VTi$_{2}$ScMg$_{2}$N$_{6}$ in P3m1, No. 156; PBEsol; net magnetic moment μ 0.00 μB per atom
RhAlGaFeO$_{6}$ in R3, No. 146; r²SCAN+U; rigidity modulus 95 GPa; E-modulus 250 GPa